{"formula": "SiH3SiHSiH3/iPr-dad-covered CoSi2(111) (Si-terminated, 0.7 iPr-dad/nm²)", "case": "1.49 nm² cell, iPr-dad: 1,4-diisopropyl-1,4-diazabutadiene", "xc": "rev-vdW-DF2", "remark": "this method missed its lab check on clean surfaces; a pose with a barely broken bond is lower; an adsorbed state may be short-lived", "E_form using SiH4 gas and H2 gas as references [eV]": -1.26}
{"formula": "CH3CHOH adsorbed on the Mo(110) surface precovered with 5.3 × 10^14 I atoms/cm²", "case": "A = 1.12 nm²", "xc": "RPBE//rev-vdW-DF2", "remark": "the same calculation in rev-vdW-DF2 missed its lab check on clean surfaces; the layer rearranges into a higher form than its reference, and a lower one may exist", "ΔEf (vs. CH4(g), H2O(g), H2(g)) [eV]": 3.34, "change in adsorption energy relative to the clean surface (positive = weaker binding) [eV]": 1.20}
{"formula": "C interstitial near the nitrided SiO2/4H-SiC interface on the polar faces", "case": "5.5 Å into the amorphous SiO2 from interface 1, the Si face, (0001), of 4H-SiC against nitrided SiO2, bonded to 1 O + 1 Si at charge +2, bonded to 1 O + 2 Si at charge -1, Fermi level at the VBM of 4H-SiC, against graphite", "xc": "HSE06", "remark": "one site in one model; not checked against measurements", "formation energy (q = +1) [eV]": 3.81}
{"formula": "O vacancy near the interface between amorphous SiO2 and monolayer MoS2, SiO2 on top", "case": "5.1 Å deep in amorphous SiO2 from interface 1, site coordinated to 2 Si, EF = 0 measured from the VBM of 1L MoS2, molecular O2 reference", "xc": "HISS", "remark": "one site in one model; not converged with the cell's size; not checked against measurements", "formation energy (q = +2) [eV]": 4.88}